First-principles data

According to r²SCAN+rVV10, C₈H₉CoNO₆ [P1̄] has a m*_DOS (electrons) of 19 m0, a N_c at 300 K of 2e+21 cm⁻³, an energy separation to the next conduction band of the same spin of 0.36 eV, a valence band DOS mass of 27 m0, a N_v at 300 K of 3.4e+21 cm⁻³ and a separation of the two highest valence bands in the VBM spin channel of 0.07 eV.

According to r2SCAN, Bi₂AuPd₂ [C2/m] has a nearest-neighbour bond length d(Pd–Bi) of 2.75 Å and a minimum Au–Au interatomic distance of 2.79 Å.

According to r²SCAN+U, NiBi₂PbO₆ [R3] has a computed E_g of 2.23 eV.

At the r2SCAN level, InAgY [Pnma] shows a nearest-neighbour bond length d(Ag–In) of 2.75 Å and a nearest-neighbour bond length d(Y–Ag) of 3.23 Å.